Computed values

According to PET-MAD-S 1.6 (machine-learned potential), Ag_In in intermetallic Sr2Pd2In (P-1, #2) (site fraction 1/6) has a substitution energy of 0.8 eV.